Simulation summary

rhombohedral ZnGeTi2O6 in R3, No. 146, -3% (0001) biaxial strain | PBEsol | electron effective mass m*: 1.47 m0
Bi2SeTe2, nanosheet | MS2 | electron effective mass m*: 0.11 m0
Al5YN6 in P4/mmm | LDA | electron effective mass m*: 0.12 m0
BaSrHf2O6 in Amm2 | RPBE (remark: doubtful) | electron effective mass m*: 0.49 m0
rhombohedral CuNbO3 in R-3c, No. 167 | PBEsol | electron effective mass m*: 0.51 m0
rhombohedral InAlO3 in R32, No. 155 | PBE | electron effective mass m*: 0.25 m0
monoclinic PbCd3Se4 in Cm, No. 8, -1.2% (100) biaxial strain | LDA (remark: doubtful: the k-points may have missed a band edge, or a crossing of bands) | electron effective mass m*: 0.30 m0
hexagonal KGaSiO4 in P6_3, No. 173 | SCAN | electron effective mass m*: 0.48 m0